First-principles data

formula & symmetry & method & remark & energy of mixing from Sr2Zn6In and Ba2Zn6In in the P-3m1 structure [meV/atom] \\
\hline
BaSrZn$_{6}$In & No. 156 & r²SCAN+SOC & doubtful: the cell and its end members may not have kept one structure & 5.559 \\